Computed values

When AgMoO6Ti (P1, #1) is calculated with r2SCAN meta-GGA, the field gradient Vzz (Ag) is -10.5 ×10²¹ V/m², the field gradient's asymmetry (Ag) is 0.15, the field gradient Vzz (Ti) is 3.56 ×10²¹ V/m², the field gradient's asymmetry (Ti) is 0.40, the quadrupole coupling size (Ti) is 21.3 MHz and the highest NQR line (Ti) is 4.48 MHz.

We ran r2SCAN meta-GGA on BLiRaS3 (P2_1/c, #14) and found that its field gradient Vzz (B) is 2.42 ×10²¹ V/m², its field gradient's asymmetry (B) is 0.14, its quadrupole coupling size (B) is 2.37 MHz and its highest NQR line (B) is 1.19 MHz.

We ran r2SCAN meta-GGA on As3Sc4Te (Cmmm, #65) and found that its field gradient Vzz (Te) is 1.54 ×10²¹ V/m² and its field gradient's asymmetry (Te) is 0.72.

We ran r2SCAN+rVV10 on AgRbSe (P-6m2, #187) and found that its field gradient Vzz (Se) is -16.2 ×10²¹ V/m² and its field gradient's asymmetry (Se) is 0.00.

We ran r2SCAN meta-GGA on BaSrAuGe2Si (Fmmm) and found that its field gradient Vzz (Ba) is -4.31 ×10²¹ V/m², its field gradient's asymmetry (Ba) is 0.45, its quadrupole coupling size (Ba) is 24.6 MHz, its highest NQR line (Ba) is 12.7 MHz, its field gradient Vzz (Sr) is -0.47 ×10²¹ V/m² and its field gradient's asymmetry (Sr) is 0.10.

We ran r2SCAN meta-GGA on RhGa (P213) and found that its field gradient Vzz (Rh) is 6.27 ×10²¹ V/m², its field gradient's asymmetry (Rh) is 0.00, its field gradient Vzz (Ga) is -5.98 ×10²¹ V/m², its field gradient's asymmetry (Ga) is 0.00, its quadrupole coupling size (Ga) is 24.7 MHz and its highest NQR line (Ga) is 12.4 MHz.

We ran r2SCAN+rVV10 on AgInMg2Se4 (Cm, #8) and found that its field gradient Vzz (Ag) is 7.30 ×10²¹ V/m², its field gradient's asymmetry (Ag) is 0.61, its field gradient Vzz (In) is -7.76 ×10²¹ V/m², its field gradient's asymmetry (In) is 0.47, its quadrupole coupling size (In) is 145 MHz and its highest NQR line (In) is 23.7 MHz.

We ran r2SCAN+rVV10 on C4H6N7NaO2 (P2_1/c, #14) and found that its field gradient Vzz (Na) is -0.93 ×10²¹ V/m², its field gradient's asymmetry (Na) is 0.74, its quadrupole coupling size (Na) is 2.35 MHz and its highest NQR line (Na) is 1.28 MHz.